First-principles data

the aqueous cleavage of the Si-O bond of SiF3-OSiH3 (a cluster model of SiO2) by water (helped by H3PO4), 3 further explicit waters, etchant at 1 mol/L, associative path
functional: ωB97M-V/SMD//B3LYP-D4
remark: this method missed its lab check
electronic energy of the product complex relative to the isolated reactants: -32.5 kJ mol⁻¹

the aqueous cleavage of the Ta-O bond of TaO(OH)2-OTaO(OH)2 (a cluster model of Ta2O5) by H3PO4, no further explicit waters, etchant at 1 mol/L, a path on which the metal first binds the new group
functional: ωB97M-V/SMD//B3LYP-D4
remark: this method missed its lab check; includes the metal's uptake of water; the metal may hold too few waters; forms with a further bridge, which can be much lower, were left out
electronic energy of the product complex relative to the isolated reactants: -78.8 kJ mol⁻¹

Zr-O bond breaking by H2PO4⁻(aq) in ZrO2 modeled as a Zr(OH)3-OZr(OH)3 cluster, 3 extra explicit H2O, [etchant] = 1 M, incoming ligand coordinates to the metal first
functional: ωB97M-V/SMD//B3LYP-D4
remark: this method missed its lab check; includes the metal's uptake of water; the metal may hold too few waters; forms with a further bridge, which can be much lower, were left out
electronic energy of the product complex relative to the isolated reactants: -174.3 kJ mol⁻¹

B–O bond scission by H3PO4(aq) in the B(OH)2-OSi(OH)3 cluster model of borosilicate glass, 4 additional explicit H₂O, etchant at 1 mol L⁻¹, associative reaction path
functional: ωB97M-V/SMD//B3LYP-D4
remark: this method missed its lab check
electronic energy of the product complex relative to the isolated reactants: -36.9 kJ mol⁻¹

the aqueous oxidation of the Si-Si bond of Si(OH)2-Si on an edge of a ten-atom cage cut from silicon and capped with H, as on a (100) face (a cluster model of silicon) by H2O2 with HCl, 3 further explicit waters, etchant at 1 mol/L, its parts already together, multistep oxidation
functional: ωB97M-V/SMD//B3LYP-D4
remark: this method missed its lab check
electronic energy of the product complex relative to the isolated reactants: -576.2 kJ mol⁻¹

Si–Si bond-breaking reaction of OH⁻ with SiH3-SiH3, a cluster model for silicon, in water, 4 additional explicit H₂O, etchant at 1 mol L⁻¹, associative reaction path
functional: ωB97M-V/SMD//B3LYP-D4
remark: this method missed its lab check
electronic energy of the product complex relative to the isolated reactants: -129.9 kJ mol⁻¹

OH⁻-mediated Si–N bond breaking in the SiF3-NHSiH3 cluster model of silicon nitride in water, 2 additional explicit H₂O, etchant at 1 mol L⁻¹, associative reaction path
functional: ωB97M-V/SMD//B3LYP-D4
remark: this method missed its lab check
electronic energy of the product complex relative to the isolated reactants: -179.5 kJ mol⁻¹

Hf–O bond cleavage in Hf(OH)3-OHf(OH)3 (a cluster model of HfO2) by F⁻ in aqueous solution, 2 extra explicit H2O, [etchant] = 1 M, incoming ligand coordinates to the metal first
functional: ωB97M-V/SMD//B3LYP-D4
remark: this method missed its lab check; includes the metal's uptake of water; the metal may hold too few waters; forms with a further bridge, which can be much lower, were left out
electronic energy of the product complex relative to the isolated reactants: -138.6 kJ mol⁻¹